Simulation summary

Calculations on Ba₂CaPt₄Sn₃ (#115) with DFT (r2SCAN) yield a real part of the relative permittivity at 633 nm of -6.0 and an imaginary part of the dielectric function at 633 nm of 12.
With r²SCAN+rVV10, we obtain for MnSb₄ (#12) an EFG tensor eigenvalue Vzz for Mn of -2.26 ×10²¹ V/m², an asymmetry parameter η of the Mn EFG tensor of 0.73, a Mn NQCC (absolute value) of 18.0 MHz and a highest ν_NQR(Mn) of 4.98 MHz.
Calculations on C11H17FN8O3 (P-1) with r²SCAN+rVV10 yield a hole mass 16° off [011̄] of 8.1 m₀, a hole mass 12° off [11̄1̄] of 13 m₀ and a hole mass 21° off [110] of 32 m₀.
Calculations on Zr₂Rh₃Si (#166) with DFT (r2SCAN) yield a Bader volume averaged over Zr sites of 13.8 Å^3, a Bader volume averaged over Rh sites of 18.2 Å^3 and a Bader volume averaged over Si sites of 13.0 Å^3.